Relaxed structures from a DFT study of the reaction H2O → OH* + H* (dissociative adsorption) on bare Cu(111)

They can include metastable forms and reference structures, such as a clean host or a free molecule. Learned potentials proposed many of the starting structures, and made any amorphous part.

A slab (Cu64H2O), relaxed in r2SCAN+rVV10 with the first 32 atoms held:
67
Lattice="10.07 0 0 -5.035 8.7209 0 0 0 22.5" pbc="T T F"
Cu 0 1.454 6
Cu 2.518 1.454 6
Cu 5.035 1.454 6
Cu 7.553 1.454 6
Cu -1.259 3.634 6
Cu 1.259 3.634 6
Cu 3.776 3.634 6
Cu 6.294 3.634 6
Cu -2.517 5.814 6
Cu 0 5.814 6
Cu 2.517 5.814 6
Cu 5.035 5.814 6
Cu -3.776 7.994 6
Cu -1.259 7.994 6
Cu 1.259 7.994 6
Cu 3.776 7.994 6
Cu 1.259 0.727 8.056
Cu 3.776 0.727 8.056
Cu 6.294 0.727 8.056
Cu 8.811 0.727 8.056
Cu 0 2.907 8.056
Cu 2.517 2.907 8.056
Cu 5.035 2.907 8.056
Cu 7.552 2.907 8.056
Cu -1.259 5.087 8.056
Cu 1.259 5.087 8.056
Cu 3.776 5.087 8.056
Cu 6.294 5.087 8.056
Cu -2.518 7.267 8.056
Cu 0 7.267 8.056
Cu 2.518 7.267 8.056
Cu 5.035 7.267 8.056
Cu 2.511 0.005 10.101
Cu 5.025 0.005 10.094
Cu 7.546 0.018 10.121
Cu 10.061 0.004 10.098
Cu 1.251 2.188 10.098
Cu 3.765 2.188 10.093
Cu 6.297 2.18 10.121
Cu 8.794 2.178 10.126
Cu -0.005 4.366 10.097
Cu 2.509 4.365 10.1
Cu 5.025 4.367 10.093
Cu 7.544 4.367 10.096
Cu -1.267 6.547 10.103
Cu 1.253 6.542 10.093
Cu 3.766 6.543 10.095
Cu 6.285 6.544 10.101
Cu 0.009 1.456 12.129
Cu 2.509 1.461 12.142
Cu 5.007 1.458 12.119
Cu 1.251 3.641 12.137
Cu 3.767 3.64 12.141
Cu -1.263 3.66 12.127
Cu 6.274 3.66 12.119
Cu -2.527 5.824 12.14
Cu -0.009 5.821 12.143
Cu 2.507 5.82 12.14
Cu 5.023 5.818 12.14
Cu -3.782 7.999 12.139
Cu -1.269 8.001 12.141
Cu 1.239 7.984 12.116
Cu 3.776 7.983 12.123
Cu 7.545 1.461 12.234
O 7.46 1.435 14.451
H 7.162 0.543 14.671
H 6.718 2.013 14.672

A slab (Cu64H2O), relaxed in r2SCAN+rVV10 with the first 32 atoms held:
67
Lattice="10.07 0 0 -5.035 8.7209 0 0 0 22.5" pbc="T T F"
Cu 0 1.454 6
Cu 2.518 1.454 6
Cu 5.035 1.454 6
Cu 7.552 1.454 6
Cu -1.259 3.634 6
Cu 1.259 3.634 6
Cu 3.776 3.634 6
Cu 6.294 3.634 6
Cu -2.518 5.814 6
Cu 0 5.814 6
Cu 2.518 5.814 6
Cu 5.035 5.814 6
Cu -3.776 7.994 6
Cu -1.259 7.994 6
Cu 1.259 7.994 6
Cu 3.776 7.994 6
Cu 1.259 0.727 8.056
Cu 3.776 0.727 8.056
Cu 6.294 0.727 8.056
Cu 8.811 0.727 8.056
Cu 0 2.907 8.056
Cu 2.518 2.907 8.056
Cu 5.035 2.907 8.056
Cu 7.552 2.907 8.056
Cu -1.259 5.087 8.056
Cu 1.259 5.087 8.056
Cu 3.776 5.087 8.056
Cu 6.294 5.087 8.056
Cu -2.518 7.267 8.056
Cu 0 7.267 8.056
Cu 2.518 7.267 8.056
Cu 5.035 7.267 8.056
Cu 2.51 0.004 10.097
Cu 5.028 0.003 10.093
Cu 7.544 0.002 10.091
Cu 10.062 0.004 10.098
Cu 1.25 2.185 10.097
Cu 3.768 2.184 10.096
Cu 6.285 2.197 10.119
Cu 8.804 2.183 10.09
Cu -0.007 4.366 10.09
Cu 2.508 4.366 10.093
Cu 5.037 4.359 10.119
Cu 7.534 4.359 10.114
Cu -1.264 6.545 10.091
Cu 1.251 6.545 10.096
Cu 3.765 6.546 10.091
Cu 6.286 6.546 10.09
Cu 5.016 1.443 12.12
Cu 7.556 1.444 12.115
Cu -0.009 1.458 12.136
Cu 2.504 1.456 12.132
Cu -1.25 3.635 12.114
Cu 1.247 3.64 12.136
Cu 3.748 3.638 12.122
Cu -2.521 5.836 12.113
Cu -0.011 5.819 12.131
Cu 2.506 5.821 12.131
Cu 5.019 5.839 12.113
Cu -3.787 8 12.136
Cu -1.269 7.997 12.134
Cu 1.249 7.998 12.131
Cu 3.765 7.999 12.135
Cu 6.282 3.637 12.221
O 6.33 3.671 14.435
H 7.181 3.279 14.676
H 6.402 4.604 14.677

A slab (Cu64H2O), relaxed in r2SCAN+rVV10 with the first 32 atoms held:
67
Lattice="10.07 0 0 -5.035 8.7209 0 0 0 22.5" pbc="T T F"
Cu 0 1.454 6
Cu 2.518 1.454 6
Cu 5.035 1.454 6
Cu 7.553 1.454 6
Cu -1.259 3.634 6
Cu 1.259 3.634 6
Cu 3.776 3.634 6
Cu 6.294 3.634 6
Cu -2.517 5.814 6
Cu 0 5.814 6
Cu 2.517 5.814 6
Cu 5.035 5.814 6
Cu -3.776 7.994 6
Cu -1.259 7.994 6
Cu 1.259 7.994 6
Cu 3.776 7.994 6
Cu 1.259 0.727 8.056
Cu 3.776 0.727 8.056
Cu 6.294 0.727 8.056
Cu 8.811 0.727 8.056
Cu 0 2.907 8.056
Cu 2.517 2.907 8.056
Cu 5.035 2.907 8.056
Cu 7.552 2.907 8.056
Cu -1.259 5.087 8.056
Cu 1.259 5.087 8.056
Cu 3.776 5.087 8.056
Cu 6.294 5.087 8.056
Cu -2.518 7.267 8.056
Cu 0 7.267 8.056
Cu 2.518 7.267 8.056
Cu 5.035 7.267 8.056
Cu 2.513 0.007 10.092
Cu 5.028 0.005 10.089
Cu 7.555 0.008 10.115
Cu 10.056 0.009 10.116
Cu 1.24 2.174 10.122
Cu 3.771 2.187 10.085
Cu 6.304 2.184 10.134
Cu 8.802 2.183 10.133
Cu -0.013 4.358 10.106
Cu 2.517 4.362 10.082
Cu 5.039 4.357 10.098
Cu 7.546 4.362 10.068
Cu -1.272 6.535 10.111
Cu 1.255 6.541 10.09
Cu 6.295 6.532 10.105
Cu 3.772 6.563 10.118
Cu 2.534 1.459 12.129
Cu 5.002 1.459 12.129
Cu 3.773 3.636 12.125
Cu 1.268 3.657 12.124
Cu 0.013 5.828 12.134
Cu 2.505 5.797 12.125
Cu 5.021 5.806 12.122
Cu -3.745 7.975 12.104
Cu -1.269 7.996 12.137
Cu 1.212 7.979 12.107
Cu 0.075 1.51 12.191
Cu 7.461 1.475 12.189
Cu -1.27 3.686 12.153
Cu 6.281 3.659 12.181
Cu -2.524 5.813 12.192
Cu 3.768 7.908 12.191
H 7.549 4.356 13.139
O 8.813 0.734 13.46
H 8.805 0.736 14.422

A slab (Cu64H2O), relaxed in r2SCAN+rVV10 with the first 32 atoms held:
67
Lattice="10.07 0 0 -5.035 8.7209 0 0 0 22.5" pbc="T T F"
Cu 0 1.454 6
Cu 2.518 1.454 6
Cu 5.035 1.454 6
Cu 7.553 1.454 6
Cu -1.259 3.634 6
Cu 1.259 3.634 6
Cu 3.776 3.634 6
Cu 6.294 3.634 6
Cu -2.517 5.814 6
Cu 0 5.814 6
Cu 2.517 5.814 6
Cu 5.035 5.814 6
Cu -3.776 7.994 6
Cu -1.259 7.994 6
Cu 1.259 7.994 6
Cu 3.776 7.994 6
Cu 1.259 0.727 8.056
Cu 3.776 0.727 8.056
Cu 6.294 0.727 8.056
Cu 8.811 0.727 8.056
Cu 0 2.907 8.056
Cu 2.517 2.907 8.056
Cu 5.035 2.907 8.056
Cu 7.552 2.907 8.056
Cu -1.259 5.087 8.056
Cu 1.259 5.087 8.056
Cu 3.776 5.087 8.056
Cu 6.294 5.087 8.056
Cu -2.518 7.267 8.056
Cu 0 7.267 8.056
Cu 2.518 7.267 8.056
Cu 5.035 7.267 8.056
Cu 2.514 0.002 10.091
Cu 5.036 0.01 10.096
Cu 7.54 0.009 10.095
Cu 10.062 0.003 10.092
Cu 1.253 2.184 10.093
Cu 3.784 2.178 10.106
Cu 6.288 2.201 10.096
Cu 8.792 2.178 10.105
Cu -0.005 4.364 10.09
Cu 2.511 4.366 10.091
Cu 5.045 4.362 10.134
Cu 7.532 4.362 10.134
Cu -1.28 6.532 10.117
Cu 1.253 6.548 10.081
Cu 3.786 6.533 10.116
Cu 6.288 6.535 10.119
Cu -0.006 1.455 12.132
Cu 2.512 1.455 12.132
Cu -1.214 3.625 12.111
Cu 1.253 3.634 12.135
Cu 3.72 3.627 12.107
Cu 0.016 5.819 12.128
Cu 2.488 5.82 12.127
Cu -3.784 8.04 12.106
Cu -1.252 8.018 12.12
Cu 1.253 7.974 12.126
Cu 3.756 8.019 12.121
Cu 5.025 1.437 12.178
Cu 7.551 1.435 12.178
Cu 6.291 3.54 12.243
Cu -2.439 5.865 12.194
Cu 4.942 5.869 12.191
H 6.29 2.064 13.164
O 6.281 5.154 13.469
H 6.284 5.175 14.43

A slab (Cu64H2O), relaxed in r2SCAN+rVV10 with the first 32 atoms held:
67
Lattice="10.07 0 0 -5.035 8.7209 0 0 0 22.5" pbc="T T F"
Cu 0 1.454 6
Cu 2.518 1.454 6
Cu 5.035 1.454 6
Cu 7.553 1.454 6
Cu -1.259 3.634 6
Cu 1.259 3.634 6
Cu 3.776 3.634 6
Cu 6.294 3.634 6
Cu -2.517 5.814 6
Cu 0 5.814 6
Cu 2.517 5.814 6
Cu 5.035 5.814 6
Cu -3.776 7.994 6
Cu -1.259 7.994 6
Cu 1.259 7.994 6
Cu 3.776 7.994 6
Cu 1.259 0.727 8.056
Cu 3.776 0.727 8.056
Cu 6.294 0.727 8.056
Cu 8.811 0.727 8.056
Cu 0 2.907 8.056
Cu 2.517 2.907 8.056
Cu 5.035 2.907 8.056
Cu 7.552 2.907 8.056
Cu -1.259 5.087 8.056
Cu 1.259 5.087 8.056
Cu 3.776 5.087 8.056
Cu 6.294 5.087 8.056
Cu -2.518 7.267 8.056
Cu 0 7.267 8.056
Cu 2.518 7.267 8.056
Cu 5.035 7.267 8.056
Cu 2.516 0.002 10.095
Cu 5.037 0.002 10.085
Cu 7.542 0.018 10.102
Cu 10.058 0.004 10.092
Cu 1.253 2.186 10.098
Cu 3.774 2.184 10.094
Cu 6.288 2.204 10.116
Cu 8.807 2.181 10.077
Cu -0.019 4.354 10.115
Cu 2.514 4.369 10.09
Cu 5.055 4.361 10.142
Cu 7.541 4.369 10.123
Cu -1.277 6.536 10.121
Cu 1.252 6.544 10.08
Cu 3.784 6.531 10.112
Cu 6.287 6.536 10.114
Cu 0.013 1.446 12.125
Cu 5.006 1.432 12.12
Cu 2.513 1.458 12.139
Cu 1.259 3.636 12.133
Cu 3.742 3.617 12.109
Cu 0.012 5.816 12.129
Cu 2.482 5.82 12.126
Cu -3.784 8.04 12.105
Cu -1.25 8.017 12.127
Cu 1.249 7.994 12.125
Cu 3.751 8.015 12.117
Cu 7.558 1.428 12.171
Cu -1.23 3.603 12.162
Cu -2.447 5.876 12.186
Cu 4.934 5.875 12.184
Cu 6.295 3.541 12.268
H 7.67 2.792 13.135
O 6.261 5.199 13.471
H 6.271 5.261 14.431

A slab (Cu64H2O), relaxed in r2SCAN+rVV10 with the first 32 atoms held:
67
Lattice="10.07 0 0 -5.035 8.7209 0 0 0 22.5" pbc="T T F"
Cu 0 1.454 6
Cu 2.518 1.454 6
Cu 5.035 1.454 6
Cu 7.552 1.454 6
Cu -1.259 3.634 6
Cu 1.259 3.634 6
Cu 3.776 3.634 6
Cu 6.294 3.634 6
Cu -2.518 5.814 6
Cu 0 5.814 6
Cu 2.518 5.814 6
Cu 5.035 5.814 6
Cu -3.776 7.994 6
Cu -1.259 7.994 6
Cu 1.259 7.994 6
Cu 3.776 7.994 6
Cu 1.259 0.727 8.056
Cu 3.776 0.727 8.056
Cu 6.294 0.727 8.056
Cu 8.811 0.727 8.056
Cu 0 2.907 8.056
Cu 2.518 2.907 8.056
Cu 5.035 2.907 8.056
Cu 7.552 2.907 8.056
Cu -1.259 5.087 8.056
Cu 1.259 5.087 8.056
Cu 3.776 5.087 8.056
Cu 6.294 5.087 8.056
Cu -2.518 7.267 8.056
Cu 0 7.267 8.056
Cu 2.518 7.267 8.056
Cu 5.035 7.267 8.056
Cu 2.512 0.003 10.089
Cu 5.031 0.002 10.085
Cu 7.546 0.02 10.112
Cu 10.063 0.001 10.086
Cu 1.254 2.185 10.086
Cu 3.773 2.195 10.1
Cu 6.294 2.197 10.129
Cu 8.798 2.187 10.116
Cu -0.022 4.355 10.112
Cu 2.523 4.365 10.09
Cu 5.047 4.353 10.092
Cu 7.538 4.351 10.129
Cu -1.262 6.543 10.086
Cu 1.258 6.54 10.079
Cu 3.775 6.533 10.091
Cu 6.278 6.535 10.1
Cu 0.031 1.436 12.1
Cu 4.992 1.417 12.1
Cu 2.51 1.458 12.128
Cu 1.277 3.639 12.114
Cu 0.006 5.837 12.12
Cu 2.492 5.829 12.118
Cu -2.509 5.868 12.099
Cu -3.785 7.998 12.128
Cu -1.269 7.999 12.128
Cu 1.24 7.977 12.12
Cu 3.781 7.975 12.112
Cu 7.546 1.359 12.182
Cu 3.75 3.645 12.169
Cu -1.18 3.685 12.184
Cu 6.206 3.682 12.236
Cu 5.014 5.831 12.168
H 4.929 4.422 13.149
O 7.598 2.881 13.462
H 7.593 2.886 14.424
